DFT results

With r2SCAN+rVV10, we obtain for Be$_{3}$Ge$_{2}$SiAs$_{6}$ (Fdd2) a density of 4.65 g/cm³, an energy above competing phases of 0 meV/atom and a cohesive energy of 3.84 eV/atom. With DFT (r2SCAN), we obtain for monoclinic WO3 (P21/c) a density of 7.18 g/cm³, an energy above competing phases of -48 meV/atom and a cohesive energy of 6.44 eV/atom. Experimentally, it has a density of 7.16 g/cm³ (specific gravity) and a cohesive energy of 2439.8 kJ/mol (standard enthalpy of atomisation at 298 K).